First-principles data

At the HSE level, a cerium atom occupying a silicon lattice site (Ce_Si) in beta-Si3N4 [#176] shows a shortest Ce–N separation, defect charge +1 of 2.11 Å, a displacement of Ce from the lattice site in charge state +1 of 2.07 Å, a shortest Ce–N separation, defect charge 0 of 2.09 Å, a displacement of Ce from the lattice site in charge state 0 of 0.19 Å, a shortest Ce–N separation, defect charge -1 of 2.17 Å and a displacement of Ce from the lattice site in charge state -1 of 0.17 Å.